formula & space group & case & theory & remark & N(E) within ~0.4 eV of E$_{F}$ [states/eV per atom] \\
\hline
cubic Si$_{4}$Ge$_{3}$C & P$\bar{4}$3m & aluminum-for-silicon substitution (Al$_\text{Si}$), 1 in 16 & DFT (PBE) & doubtful & 0.165 \\